Computed values

crystal; symmetry; case; method; remark; lowest principal value of the elastic dipole (positive if it expands the crystal) (charge +3, Fermi level at the valence band top) [eV]; middle principal value of the elastic dipole (positive if it expands the crystal) (charge +3, Fermi level at the valence band top) [eV]; highest principal value of the elastic dipole (positive if it expands the crystal) (charge +3, Fermi level at the valence band top) [eV]
monoclinic HfO2; P21/c; interstitial B, in the lowest form on its migration path; r²SCAN; "a rival form or path lies close; not checked against measurements"; -3.5; 14.0; 17.8